Calculated properties

With PBEsol, we obtain for NiPd4Au6 (space group #12) a density ρ of 16.22 g cm⁻³, an energy above the lowest-energy combination of other phases of 39 meV atom⁻¹ and a D(EF) of 0.59 per eV per atom.